- trigonal Hf$_{4}$CN$_{3}$ (P3m1, trigonal): DFT (PBEsol) computed bandgap energy 0.00 eV
- tetragonal Ag$_{3}$SrSF (P4/nmm, tetragonal): r2SCAN meta-GGA computed bandgap energy 0.00 eV
- trigonal barium scandium iridium oxide Ba$_{3}$Sc$_{2}$IrO$_{9}$ (P-3m1, trigonal): r2SCAN meta-GGA computed bandgap energy 0.36 eV
- tetragonal barium gallium telluride BaGa$_{2}$Te$_{4}$ (P4/nbm, tetragonal): r2SCAN+rVV10 computed bandgap energy 0.78 eV